Simulation summary

We ran DD-RSH-CAM on a H_i center in hexagonal GaN and found that its distance from the H atom to its nearest neighbour, N (charge +1) is 1.00 Å and its distance from the H atom to its nearest neighbour, Ga (charge -1) is 1.84 Å.

When a H_i center in wurtzite InN is calculated with DD-RSH-CAM, the distance from the H atom to its nearest neighbour, N (charge +1) is 1.02 Å.

We ran DD-RSH-CAM on a H_i center in α-Si3N4 and found that its distance from the H atom to its nearest neighbour, N (charge +1) is 1.01 Å and its distance from the H atom to its nearest neighbour, Si (charge -1) is 1.55 Å.